clean SrO-terminated tetragonal SrTiO3(001) surface after substitution of 2.5 O nm⁻² by 2 Cl each, 1.21 nm² cell by r²SCAN+rVV10 (remark: a rebuilt layer, which a real surface needn't reach; from a provisional projection) => mean ICOHP of the intact back bonds to O before the modification (surface Ti bonded to 1 Cl of the added atoms) -4.44 eV, mean ICOHP of the intact back bonds to O after the modification (surface Ti bonded to 1 Cl of the added atoms) -5.10 eV
ordered In0.25Al0.75As [P-43m], K incorporated on the Al sublattice, an ordered alloy by hybrid DFT (HSE06) => transition level above valence band (+1/0) 0.30 eV, transition level below conduction band (+1/0) 1.85 eV, transition level above valence band (0/-1) 0.76 eV, transition level below conduction band (0/-1) 1.40 eV, transition level above valence band (-1/-2) 1.07 eV, transition level below conduction band (-1/-2) 1.08 eV
H-terminated Si(100)-(2×1) with one H per dimer atom, reaction Si-H* + Co(iPr-amd)2 → Si-Co(iPr-amd)* + HiPr-amd (ligand exchange on a hydrogen-ended surface; iPr-amd = N,N'-diisopropylacetamidinato), 1.18 nm² cell by r²SCAN+rVV10 (remark: not checked against measurements) => overall barrier (largest rise from any state to a later one, desorption included) 1.57 eV
monoclinic HfO2(001) between Ti3AlC(001) electrodes, Al atom (bonded to 7 Ti at 2.72 to 2.90 Å, 1 Al at 2.74 Å and 1 Hf at 3.35 Å; bonded to the added Al; in the electrode's outer plane) at Al on Ti's site (in the electrode's outer plane) in a stack by PBEsol ΔSCF on r²SCAN geometries (remark: atoms' shifts narrowly missed their lab check; one small model of the interface; the stack's own moments are left out; the frozen core made Al's shifts 12% off in test molecules) => core-level Al 2p binding-energy shift (relative to the mean line inside the electrode without the defect) -0.25 eV, initial-state part of the Al 2p shift (relative to the mean line inside the electrode without the defect) -0.13 eV, final-state (screening) part of the Al 2p shift (relative to the mean line inside the electrode without the defect) -0.12 eV
amorphous Al2O3 sandwiched between two W(110) electrodes, W atom (bonded to 2 O at 2.18 to 2.45 Å and 8 W at 2.72 to 3.19 Å; in the electrode's outer plane) in a stack by DFT (r2SCAN) (remark: one small model of the interface; the stack has a lower, rebuilt form) => Bader charge of W (ground state) 0.37 e
HfSiO4 [I41/amd], P on Si's site next to a vacancy of Si, charge 0, spin 1/2, about C1 symmetry, nucleus: O with 1 O at 1.31 Å and 2 Hf at 2.18 to 2.29 Å, 1.31 Å from the atom with the most spin by hybrid DFT (HSE06) => isotropic ¹⁷O hyperfine coupling a -26.5 MHz, axial ¹⁷O hyperfine coupling b (A∥ = a + 2b) -48.0 MHz, quadrupole coupling eQVzz/h of ¹⁷O -13.9 MHz, field-gradient asymmetry η 0.36, net spin on the atom (in its Voronoi cell) 0.262 electrons, net s spin on the atom (in its PAW sphere) 0.005 electrons
reaction IrCp(CO)2* → Ir(CO)2* + (Cp)* on Ir(111) precovered with 1.2 (Cp) per nm², 1.61 nm² cell by r²SCAN+rVV10//rev-vdW-DF2 (remark: the same calculation in rev-vdW-DF2 missed its lab check on clean surfaces' barriers) => energy of the transition state relative to the gas-phase reactant -3.31 eV, energy of the transition state less that on the clean surface, both relative to the gas 0.37 eV
SiH3Cl* on Si-terminated CoSi2(111) precovered by PF3* at 1.8 nm⁻², 1.12 nm² cell by r²SCAN+rVV10//rev-vdW-DF2 (remark: the same calculation in rev-vdW-DF2 missed its lab check on clean surfaces) => adsorption energy (negative if bound) -0.34 eV, change in adsorption energy from the clean surface (positive if weaker) -0.05 eV
a Ga vacancy near the interface of pseudomorphic Al0.5Ga0.5N on GaN(0001), 6.2 Å into the GaN from interface 1, the Ga face, (0001), of GaN against Al0.5Ga0.5N, at a site bonded to 4 N by hybrid DFT (HSE06) (remark: one site in one model) => net spin moment (charge state -1) 2 μB, shortest distance across the vacancy, N-N (charge state -1) 3.41 Å, largest Hirshfeld spin of one atom, on N (charge state -1) 0.74 μB
a-InGaO (In:Ga = 2:1), O atom (neighbours Ga at 1.88 Å (which has 4 O), In at 2.22 Å (5 O), In at 2.26 Å (5 O); 3.93 Å from the defect) at an O vacancy holding one H (charge +1; as H on metal; the missing O was bonded to 4 In; nearest metals In at 2.0 Å, In at 2.3 Å, In at 2.4 Å, In at 2.5 Å and In at 3.3 Å) by LAK ΔSCF on r²SCAN geometries (remark: not checked against measurements; a learned potential made the glass; includes a lasting rearrangement of the glass; without the cell's charged background, about 0.2 eV higher per unit of positive charge) => core-level O 1s binding-energy shift (relative to its element's mean in the defect-free film) -0.28 eV
orthorhombic Hf0.5Zr0.5O2(100) on amorphous SiO2, Zr atom (bonded to 6 O at 1.96 to 2.43 Å; 2.6 Å from the defect's centre; 1.5 Å into the orthorhombic Hf0.5Zr0.5O2 from the interface) at an O vacancy with added 2 H (charge +4; 0.4 Å into the amorphous SiO2 from the interface) in a stack by PBEsol ΔSCF on HSE06 geometries (remark: atoms' shifts narrowly missed their lab check; one small model of the interface; the alloy is an ordered stand-in; the passivant doesn't stay bonded at the defect; a final state kept from drawing electrons into an empty level) => core-level Zr 3d binding-energy shift (relative to the mean line inside the orthorhombic Hf0.5Zr0.5O2 without the defect) 1.46 eV, initial-state part of the Zr 3d shift (relative to the mean line inside the orthorhombic Hf0.5Zr0.5O2 without the defect) 1.48 eV, final-state (screening) part of the Zr 3d shift (relative to the mean line inside the orthorhombic Hf0.5Zr0.5O2 without the defect) -0.02 eV
(010)-oriented monoclinic HfO2 between two (001)-oriented TiN electrodes, O atom (bonded to 2 Hf at 2.01 to 2.04 Å and 1 Ti at 2.14 Å; 3.0 Å from the defect's centre; 2.1 Å into the monoclinic HfO2(010) from the electrode's outer plane) at Al on Hf's site (3.3 Å into the monoclinic HfO2(010) from the electrode's outer plane) in a stack by LAK ΔSCF on r²SCAN geometries (remark: atoms' shifts narrowly missed their lab check; one small model of the interface; the stack has a lower, rebuilt form) => core-level O 1s binding-energy shift (relative to the same atom without the defect) -0.74 eV